Task: estimate the detailed balance with unit sticking on optB88-vdW//rev-vdW-DF2 result for the SiH₂Br₂ adsorbate on Mo(321) (remark: the same calculation in rev-vdW-DF2 missed its lab check on binding energies; some starts fell apart, so it may be short-lived).
Answer: log10 of the thermal desorption rate constant k_des in s⁻¹ at 200 °C 5.5, log10 of the thermal desorption rate constant k_des in s⁻¹ at 300 °C 7.3 and log10 of the thermal desorption rate constant k_des in s⁻¹ at 400 °C 8.5